Crystal; Symmetry; System; Theory; Result
cubic Al1 In1 Pt1; F-43m, no. 216; -; PET-MAD-S 1.6 (machine-learned potential); volume 20 Å^3/atom
rhombohedral C4 Hf1 Nb2 V1; R3m, no. 160; (11-20) surface, 4.7 Å film; GGA-PBEsol; workfunction 4.1 eV